Computed values

N(CH$_{3}$)$_{2}$ ligand loss, Mo((CH$_{3}$)$_{3}$CN)2(N(CH$_{3}$)$_{2}$)2* → Mo((CH$_{3}$)$_{3}$CN)2(N(CH$_{3}$)$_{2}$)* + N(CH$_{3}$)$_{2}$*, on the (321) surface of molybdenum carrying 9.0 preadsorbed NH per nm², cell cross-section 1.67 nm^2
functional: rev-vdW-DF2
remark: this method missed its lab check on clean surfaces' barriers; the layer rearranges into a higher form than its reference, and a lower one may exist; the search may have missed a lower arrangement of the layer; any barrier to entering the layer is left out
transition-state energy referenced to the vapour-phase reactant: -1.74 eV

surface reaction N$_{2}$H$_{4}$(ads) → 2 NH$_{2}$(ads) on Rh(211) with 1.7 preadsorbed acetylacetonate ligands per nm², 1.78 nm² cell, acac: acetylacetonate
functional: optB88-vdW//rev-vdW-DF2
remark: the same calculation in rev-vdW-DF2 missed its lab check on clean surfaces' barriers; any barrier to entering the layer is left out
transition-state energy referenced to the vapour-phase reactant: -1.41 eV

H$_{2}$O(a) → OH(a) + H(a) on Ru(10$\bar{1}$5) precovered with 0.6 p-cymene/nm², 1.69 nm² cell, cymene: p-cymene
functional: optB88-vdW//rev-vdW-DF2
remark: the same calculation in rev-vdW-DF2 missed its lab check on clean surfaces' barriers; the search may have missed a lower arrangement of the layer; any barrier to entering the layer is left out
transition-state energy referenced to the vapour-phase reactant: -0.18 eV

reaction Ir(C2H4)2(Cp)* → Ir(cyclo[CCHCHCHCH])(C2H4)2* + H* on Ir(211) precovered with 5.5 H per nm², cell cross-section 1.82 nm^2
functional: RPBE//rev-vdW-DF2
remark: the barrier may be far too high, as the path may not begin at the reactant's lowest pose
transition-state energy referenced to the vapour-phase reactant: 0.99 eV